compound; case; method; remark; result
clean Si(111)-2×2 with adatoms; "reaction NH3(g) → NH2* + H* (dissociative adsorption; NH2 goes to the Si adatom and H to the Si rest atom) at an adatom and the nearest rest atom (bare Si and bare Si), 1.54 nm² cell"; r2SCAN+rVV10; "not checked against measurements; the surface has already gained unpaired spins"; adsorption energy prior to reaction (negative values indicate binding) -0.98 eV
otherwise hydrogen-terminated Si(001) 2x1 surface; "reaction Si3H8(g) → Si2H5* + SiH3* (dissociative adsorption; Si2H5 goes to the Si atom and SiH3 to the Ge atom) at neighbouring atoms of two dimers in one row (bare Si and bare Ge), 2.36 nm² cell"; r2SCAN+rVV10; not checked against measurements; "adsorption energy prior to reaction, negative for binding -0.64 eV; reaction energy relative to the separated reactants -2.54 eV"